DFT results

Formula & Space group & Method & Energy of formation [eV/atom] \\
\hline
Na$_{6}$Mn$_{3}$Br$_{14}$ & #143 & r2SCAN+U+rVV10 & -1.4 \\
Ni$_{6}$Ga$_{2}$N & #123 & r²SCAN & -0.2 \\
ScTaPd$_{2}$Sn$_{2}$ & #31 & r²SCAN & -0.6 \\
La$_{2}$Ag$_{2}$GeSi & #156 & r²SCAN & -0.7 \\